Computed values

At the DFT-r2SCAN level, MgAuZn$_{4}$ in F-43m shows an ε$_{2}$^inter(3 eV) of 15 and an ε$_{2}$^inter(5 eV) of 3.0.

At the DFT-r2SCAN level, ScMnRh$_{2}$ in P4/mmm shows an ε$_{2}$^inter(3 eV) of 12 and an ε$_{2}$^inter(5 eV) of 12.

At the DFT-r2SCAN level, Ba2Zn2Si3 in Cmcm shows an ε$_{2}$^inter(0.5 eV) of 26, an ε$_{2}$^inter(0.75 eV) of 17, an ε$_{2}$^inter(1 eV) of 12, an ε$_{2}$^inter(1.25 eV) of 14, an ε$_{2}$^inter(1.5 eV) of 15 and an ε$_{2}$^inter(2 eV) of 20.

According to DFT-r2SCAN, Y$_{3}$RhAl$_{3}$Sn$_{2}$ in P-62m has an ε$_{2}$^inter(0.5 eV) of 16, an ε$_{2}$^inter(0.75 eV) of 12, an ε$_{2}$^inter(1 eV) of 17, an ε$_{2}$^inter(1.25 eV) of 17, an ε$_{2}$^inter(1.5 eV) of 22 and an ε$_{2}$^inter(2 eV) of 19.